DFT results

| Compound | Space group | Case | Method | Remark | Result |
|---|---|---|---|---|---|
| BaP8 | P-1 | electrons | HSE06 + spin-orbit coupling | - | maximum power factor divided by relaxation time at 900 K 36 ×10¹⁰ W/(m K² s) |
| SrEuAu2Sb2 | P-3m1 | - | r²SCAN+rVV10 | - | Eu quadrupolar coupling constant CQ (absolute value) 15.8 MHz; highest nuclear quadrupole resonance frequency of europium 4.75 MHz; zz component of the Au electric-field-gradient tensor in its principal axis system 36.8 ×10²¹ V/m²; Au quadrupolar asymmetry parameter ηQ 0.00; Au quadrupolar coupling constant CQ (absolute value) 486 MHz; highest nuclear quadrupole resonance frequency of gold 243 MHz |
| CsS2Sm | R-3m, No. 166 | holes in the valence band | HSE06 | - | maximum power factor divided by relaxation time at 300 K 14 ×10¹⁰ W/(m K² s) |
| Y2(CN2)3 | R-3c | Ca on Y's site, in equilibrium with the phases into which the crystal would decompose | r²SCAN with HSE06 band edges | further charges may be stable | formation energy with the Fermi level at midgap 1.01 eV |
| Ag2AuBa8Ir | P2/m, No. 10 | Ir-193 Moessbauer spectrometry | r2SCAN | - | Ir Mössbauer ΔEQ -0.48 mm/s; zz component of the Ir electric-field-gradient tensor in its principal axis system -3.10 ×10²¹ V/m²; Ir quadrupolar asymmetry parameter ηQ 0.02 |
| HfIr2LaZn | I-4m2, No. 119 | - | r2SCAN | - | zz component of the Hf electric-field-gradient tensor in its principal axis system 4.92 ×10²¹ V/m² |
| Co10HfLa | Pmmm, No. 47 | - | r²SCAN + spin-orbit coupling | - | MAE per unit volume 1.82 MJ/m³; magnetic anisotropy energy (MAE) 0.19 meV per magnetic atom; anisotropy field 4.3 T; κ (magnetic hardness) 1.43; BH_max limit 222 kJ/m³ |
| RbCaF3(110) [Pm-3m]/Cu2O(110) [Pn-3m] junction | - | - | r²SCAN+rVV10 | - | interface dipole 0.15 eV |